formula	case	method	remark	Gibbs energy barrier at 25 °C (largest rise from the reactants or any minimum reached first) [kJ/mol]	log10 of the Eyring rate per bond in s⁻¹ (25 °C, 1 mol/L of etchant)
the aqueous cleavage of the Si-O bond of Si(CH3)2(OH)-OSiH3 (a cluster model of a low-k organosilicate) by H2F3⁻	3 further explicit waters, etchant at 1 mol/L, associative path	ωB97M-V/C-PCM//B3LYP-D4	this method missed its lab check	78.8	-1.0